| compound | symmetry | system | functional | remark | result | expt. |
|---|---|---|---|---|---|---|
| Pb2SiC | R3m | at 1 GPa | r2SCAN+rVV10 | - | density of states within about 0.2 eV of the Fermi energy 0.286 states/eV per atom | - |
| TaCo | Pm-3m | -3% biaxial strain in the (001) plane, other dimensions held | LDA | not the ground state | density of states within about 0.2 eV of the Fermi energy 1.367 states/eV per atom; average band velocity magnitude at E_F 3.944 10⁵ m/s; largest local spin magnetic moment μ_spin 0.000 Bohr magnetons; energy relative to the unstrained structure 40.39 meV atom⁻¹; average in-plane stress (σ_xx + σ_yy)/2 (tensile > 0) -17.25 GPa | - |
| Pd4Ag2Au | Immm | - | LDA | - | density of states within about 0.2 eV of the Fermi energy 0.917 states/eV per atom | - |
| BaAg2TlSe4 | I-42m | - | HSE06 | - | density of states within about 0.2 eV of the Fermi energy 0.209 states/eV per atom | - |
| CoSi2 | C2/m | - | PBEsol | - | density of states within about 0.2 eV of the Fermi energy 0.404 states/eV per atom; shear modulus (VRH average) 76.11 GPa; Hill Young's modulus E_H 199.6 GPa; ν (Hill average) 0.311; longitudinal sound velocity v_l (polycrystalline) 7.327 km s⁻¹; v_t (polycrystal) 3.837 km s⁻¹ | CoSi2 (Fm-3m): Young's modulus = 160 GPa |
| ZrNbGe | I4/mmm | - | BEEF-vdW | - | density of states within about 0.2 eV of the Fermi energy 0.490 states/eV per atom | - |
| Zr3Pd4In2 | P-3m1 | at 6 GPa | HISS | - | density of states within about 0.2 eV of the Fermi energy 0.338 states/eV per atom | - |
| Ba2PtCu | R3m | -0.75% biaxial strain in the (0001) plane | HSE06 | - | density of states within about 0.2 eV of the Fermi energy 0.749 states/eV per atom; average band velocity magnitude at E_F 3.859 10⁵ m/s; energy relative to the unstrained structure 1.073 meV atom⁻¹; average in-plane stress (σ_xx + σ_yy)/2 (tensile > 0) -0.574 GPa | - |
| La2FeHgO6 | R-3 | on the lattice of La2FeZnO6 | PBEsol | - | density of states within about 0.2 eV of the Fermi energy 0.547 states/eV per atom; spin polarisation of the electronic states near the Fermi level -100 %; largest local spin magnetic moment μ_spin 1.659 Bohr magnetons | - |
| rock-salt InSe | - | at p = 1.5 GPa | rSCAN | - | density of states within about 0.2 eV of the Fermi energy 0.472 states/eV per atom; average band velocity magnitude at E_F 8.680 10⁵ m/s | - |
| CaCuFeGe2 | I-4m2 | - | MN15-L | not the ground state | density of states within about 0.2 eV of the Fermi energy 0.421 states/eV per atom; spin polarisation of the electronic states near the Fermi level -30.53 %; largest local spin magnetic moment μ_spin 3.090 Bohr magnetons | - |
| Ba2NiAg3Si2 | P3m1 | at p = 2 GPa | HSE06 | - | density of states within about 0.2 eV of the Fermi energy 0.314 states/eV per atom | - |
| Ni3Cd | I4/mmm | on the lattice of Ni3Ga | PBEsol | - | density of states within about 0.2 eV of the Fermi energy 1.277 states/eV per atom; average band velocity magnitude at E_F 1.770 10⁵ m/s; spin polarisation of the electronic states near the Fermi level -50.36 %; shear modulus (VRH average) 76.46 GPa; Hill Young's modulus E_H 211.6 GPa; C11 358.1 GPa | - |
| CaFeIrGe2 | I-4m2 | - | BLYP | - | density of states within about 0.2 eV of the Fermi energy 0.674 states/eV per atom; spin polarisation of the electronic states near the Fermi level -54.13 %; largest local spin magnetic moment μ_spin 1.033 Bohr magnetons | - |
| VPd3 | P63/mmc | -0.75% biaxial strain in the (0001) plane | rVV10 | - | density of states within about 0.2 eV of the Fermi energy 0.809 states/eV per atom; spin polarisation of the electronic states near the Fermi level 54.96 %; largest local spin magnetic moment μ_spin 1.039 Bohr magnetons; spin-orbit-induced magnetic anisotropy energy (positive for an easy axis) -0.072 meV atom⁻¹; uniaxial magnetocrystalline anisotropy constant K_u (positive for easy axis) -0.768 MJ/m³; orbital magnetic moment μ_L of the most magnetic species 0.002 Bohr magnetons | - |
| LaScP2 | R-3m | - | OFR2 | - | density of states within about 0.2 eV of the Fermi energy 0.114 states/eV per atom | - |
| WPt5 | P4/mmm | at p = 16 GPa | PBEsol+SOC | - | density of states within about 0.2 eV of the Fermi energy 1.035 states/eV per atom | - |
| NiB | Cmcm | - | optB88-vdW | - | density of states within about 0.2 eV of the Fermi energy 0.290 states/eV per atom; average band velocity magnitude at E_F 4.489 10⁵ m/s | - |
| La3Cu | Cmcm | - | PBEsol | - | density of states within about 0.2 eV of the Fermi energy 1.123 states/eV per atom | - |
| InSb | P63/mmc | at 1 GPa | MVS | - | density of states within about 0.2 eV of the Fermi energy 0.395 states/eV per atom | - |
| TaRu2P2 | P-3m1 | - | rSCAN | - | density of states within about 0.2 eV of the Fermi energy 0.649 states/eV per atom | - |
| Mg2CdY3Cu3 | Amm2 | -2.25% biaxial strain in the (001) plane, other dimensions held | LDA | - | density of states within about 0.2 eV of the Fermi energy 0.793 states/eV per atom | - |
| UCu2As2 | P-3m1 | - | PBEsol | - | density of states within about 0.2 eV of the Fermi energy 0.906 states/eV per atom; spin polarisation of the electronic states near the Fermi level 99.49 %; largest local spin magnetic moment μ_spin 1.831 Bohr magnetons | - |
| Ba3NaMg4 | P4/mmm | on the lattice of Ba3SrMg4 | r2SCAN+D3(BJ) | - | density of states within about 0.2 eV of the Fermi energy 0.883 states/eV per atom | - |